{"compound": "O6Sc2SrTi", "space_group": "P4/mmm", "method": "DFT (r2SCAN)", "remark": "doubtful", "mean electron effective mass [electron masses]": 1.27}
{"compound": "Cl", "space_group": "Cmce", "method": "r²SCAN+D3(BJ)", "mean electron effective mass [electron masses]": 2.85}
{"compound": "Li2Ni2O6Te", "space_group": "C2/m", "method": "DFT (r2SCAN)", "remark": "not the ground state", "mean electron effective mass [electron masses]": 0.65}
{"compound": "wolframite-type InVO4", "space_group": "P2/c", "system": "+0.8% biaxial strain in the (001) plane", "method": "DFT-PBEsol", "mean electron effective mass [electron masses]": 2.16}
{"compound": "Ag2HgSeSiTe3", "space_group": "P1", "method": "WC", "mean electron effective mass [electron masses]": 0.17}
{"compound": "S5Ta2", "space_group": "C2/c", "method": "EV93", "mean electron effective mass [electron masses]": 0.31}
{"compound": "C4H12Si", "space_group": "Pnma", "system": "under an applied pressure of 8 GPa", "method": "r²SCAN+D4", "mean electron effective mass [electron masses]": 0.58}
{"compound": "MoO8PbTl2W", "space_group": "R3m", "method": "GAM", "remark": "doubtful", "mean electron effective mass [electron masses]": 1.07}
{"compound": "C18H10Cl2O2S2", "space_group": "P-1", "system": "under an applied pressure of 0.5 GPa", "method": "TASK", "remark": "doubtful", "mean electron effective mass [electron masses]": 5.81}
{"compound": "MnS4Y2", "space_group": "Fd-3m", "system": "uniaxial strain ∥ [001]: +1%", "method": "rSCAN", "mean electron effective mass [electron masses]": 0.29}
{"compound": "KMgIrCl6", "space_group": "P312", "method": "LDA+SOC", "mean electron effective mass [electron masses]": 3.86}
{"compound": "C3H9ClSi", "space_group": "P21/m", "system": "under +3.6% shear between [001] and [010]", "method": "HSE06+D3", "mean electron effective mass [electron masses]": 0.55}
{"compound": "Cl6Mg2Pb", "space_group": "P-31m", "system": "+3% equibiaxial strain in (0001)", "method": "hybrid DFT (HSE06)", "mean electron effective mass [electron masses]": 0.78}
{"compound": "Al5As3B3P5", "space_group": "R3m", "method": "DFT-PBEsol", "mean electron effective mass [electron masses]": 0.37}
{"compound": "pyrochlore In2O7Si2", "system": "under an applied pressure of 10 GPa", "method": "SCAN+rVV10", "mean electron effective mass [electron masses]": 0.31}
{"compound": "Li2MnSiSe4", "space_group": "I-42m", "system": "+2.25% biaxial strain in the (001) plane, other dimensions held", "method": "DFT (r2SCAN)", "mean electron effective mass [electron masses]": 1.64}